Computed values

formula & case & theory & remark & average Bader atomic charge before the modification, for lifted surface N bonded to 1 of the added H [e] & mean Bader charge on the modified surface, lifted N bonded to 1 added H [e] \\
\hline
a rearranged form of α-cristobalite SiO2(101) with NH2, after adsorbing 1.2 HF per nm² & 1.63 nm² cell & r2SCAN+rVV10 & the surface is metastable, as it has a lower form & -1.60 & -1.10 \\